F diffusion along the Σ5 (001) twist grain boundary in bcc Mo; RPBE (remark: the same calculation in r2SCAN missed its lab check); barrier to interstitial diffusion of F along [310]: 0.61 eV; barrier to interstitial diffusion of F along [1̄30]: 0.61 eV